Computed values

According to r2SCAN+rVV10, Cu2HgSnTe2S2 (C2) has an imaginary part of the dielectric constant due to interband transitions at 0.5 eV of 3.9, an imaginary part of the dielectric constant due to interband transitions at 0.75 eV of 4.4, an imaginary part of the dielectric constant due to interband transitions at 1 eV of 5.0, an imaginary part of the dielectric constant due to interband transitions at 1.25 eV of 7.9, an imaginary part of the dielectric constant due to interband transitions at 1.5 eV of 10 and an imaginary part of the dielectric constant due to interband transitions at 2 eV of 7.2.

According to r2SCAN meta-GGA, tetragonal Ni₃Pd₅ (#123) has a shear modulus μ of 72.1 GPa, an elastic modulus of 192 GPa, a Poisson's ratio ν of 0.33, a D_calc of 10.9 g/cm^3, a bulk modulus of 188 GPa and an A^U of 1.1.

According to r2SCAN+rVV10 shifted to the HSE06 gap, monoclinic CsNbS₆ (#9) has an index of refraction at 19° to the a-axis for a wavelength of 589 nm of 2.47, a refractive index nb at 589 nm of 2.55 and a refractive index (589 nm, 13° from c) of 2.75.

According to r2SCAN+rVV10, C6H10N4O6 (C2/c) has an average QTAIM atomic volume of C of 10.4 Å3, an average QTAIM atomic volume of H of 3.9 Å3, an average QTAIM atomic volume of O of 16.3 Å3 and an average QTAIM atomic volume of N of 9.3 Å3.

At the r2SCAN meta-GGA level, orthorhombic Sr₂PtSn₃ (#69) shows a position of the reflectivity dip of 420 nm and a reflectance at the local minimum of the reflection spectrum of 42 %.

According to r2SCAN meta-GGA, hexagonal ZnGaAl₂ (#194) has an imaginary part of the dielectric constant due to interband transitions at 0.5 eV of 152, an imaginary part of the dielectric constant due to interband transitions at 0.75 eV of 218, an imaginary part of the dielectric constant due to interband transitions at 1 eV of 113, an imaginary part of the dielectric constant due to interband transitions at 1.25 eV of 88, an imaginary part of the dielectric constant due to interband transitions at 1.5 eV of 47 and an imaginary part of the dielectric constant due to interband transitions at 2 eV of 24.

According to r2SCAN+rVV10, triclinic C₃H₁₃Cl₂N₃OPt (#2) has a C 2p electron count per atom (filled states) of 2.8, a centroid of the occupied C 2p PDOS (E_VBM = 0) of -6.87 eV, an O 2p electron count per atom (filled states) of 4.7, a centroid of the occupied O 2p PDOS (E_VBM = 0) of -4.65 eV, a Cl 3p electron count per atom (filled states) of 5.5 and a centroid of the occupied Cl 3p PDOS (E_VBM = 0) of -3.42 eV.

At the r2SCAN meta-GGA level, tetragonal Co₅Al₄Si (#123) shows an incompressibility of 201 GPa.